Computed values

At the B3LYP level, HfBa$_2$O$_4$ (I4/mmm, no. 139) shows a formation energy of -3.40 eV per atom.
At the DFT-r2SCAN level, a ZnNi$_6$Pr$_{12}$(110) slab (Im-3, no. 204) (NM calculation) (remark: perhaps lowered by a distortion) shows a surface energy of 0.91 J/m².
According to Boltzmann equation in r²SCAN, with Te's mass set to 32.1, ZnCd$_4$Te$_5$ (I-4, no. 82) (temperature: 300, mass of: Te, mass: 32.1) has a share of the heat-carrying phonons' scattering that is by four-phonon collisions at 300 K by the Boltzmann equation in r2SCAN, with one element's mass changed of 26.6 %, a free path beyond which half of the heat is carried at 300 K by the Boltzmann equation in r2SCAN, with one element's mass changed of 281.1 nm, a lattice thermal conductivity along a at 300 K by the Boltzmann equation in r2SCAN, with one element's mass changed of 6.54 W/(m K), a lattice thermal conductivity along b at 300 K by the Boltzmann equation in r2SCAN, with one element's mass changed of 6.54 W/(m K) and a lattice thermal conductivity along c at 300 K by the Boltzmann equation in r2SCAN, with one element's mass changed of 5.96 W/(m K).
At the the bands' velocities (r²SCAN, with PBEsol's spin-orbit correction) level, Hf4ZnC2N (R-3m) shows a plasma energy in r2SCAN, with any correction for spin-orbit coupling of 3.08 eV.